First-principles data

| Crystal | Case | Functional | Remark | Width 2ξ of the hyperbolic-tangent domain wall profile [angstrom] |
|---|---|---|---|---|
| 180-degree domain wall lying in the (100) plane of tetragonal KNbO₃ | at -1% biaxial strain across the polar axis | r2SCAN+rVV10 | this method missed its lab check | 2.0 |
| 180° (101̄0) wall in R3c-structured LiNbO₃ | the X wall, at -3% biaxial strain across the polar axis | r2SCAN+rVV10 | - | 1.8 |
| the 180° domain wall on (10-10) in R3c LiTaO3 | the X wall, at -3% biaxial strain across the polar axis | r2SCAN+rVV10 | - | 1.8 |
| 180-degree domain wall lying in the (110) plane of tetragonal BaTiO₃ | at -2.5% biaxial strain across the polar axis | DFT (PBEsol) | the same calculation in r2SCAN+rVV10 missed its lab check | 3.1 |